First-principles data

monoclinic Cs1 Li2 Rb1 Se4 Zr1 in P2 was studied in DFT-HSE06, where its calculated smallest direct gap equals 3.440 eV. In2Ga2AlP5 in R3m was studied in BEEF-vdW, where its calculated smallest direct gap equals 0.795 eV. tetragonal Ag2 Be1 Si1 Te4 in I-4 was studied in LAK, where its calculated smallest direct gap equals 1.457 eV. Within DFT-HSE06, PbS2 in I4/mcm (on the lattice of PbSe2) is found to have a calculated smallest direct gap of 1.258 eV. HfTi2PtS8 in C2/m was studied in vdW-DF-cx (remark: doubtful: the gap is so narrow that the bands may be crossed or inverted), where its calculated smallest direct gap equals 0.174 eV. Cu2CdGeTe4 in I-42m (at 1.5 GPa) was studied in DFT-HSE06, where its calculated smallest direct gap equals 0.834 eV. CaSnSeO6 in P312 was studied in evGW0@PBEsol, where its calculated smallest direct gap equals 5.139 eV. tetragonal Au2 Mg1 O4 in I41/a was studied in TASK, where its calculated smallest direct gap equals 2.070 eV. BaAs in P-6m2 was studied in DFT-PBEsol, where its calculated smallest direct gap equals 0.677 eV. Within HISS, monoclinic Ge1 Li2 Pb1 S3 Se1 in Cm (-1% (010) biaxial strain) is found to have a calculated smallest direct gap of 3.182 eV. monoclinic Ag2 Ga2 S3 Te1 in C2 (-1.5% (010) biaxial strain) was studied in DFT-r2SCAN, where its calculated smallest direct gap equals 1.344 eV. Within DFT-HSE06, tetragonal Al2 Ga1 In1 N4 in I-42m (-1.2% (001) biaxial strain) is found to have a calculated smallest direct gap of 3.174 eV.